DFT results

Sn diffusion along the Σ11 (113)[1-10] symmetric tilt grain boundary in fcc Rh | r2SCAN meta-GGA (remark: this method missed its lab check) | E_seg relative to the most stable bulk Rh site (negative = bound): -0.29 eV
bromine interfacial diffusion at the coincidence-lattice interface of Rh(111) against Al-terminated Al2O3(0001) in its α phase, 3:1 lattice match, 30° rotation, strains of -2.2% and -2.2% in Al2O3 | RPBE (remark: the same calculation in r2SCAN missed its lab check; an idealized interface; the cell's two interfaces act on each other across the thin layer) | E_seg relative to the most stable bulk Rh site (negative = bound): -1.60 eV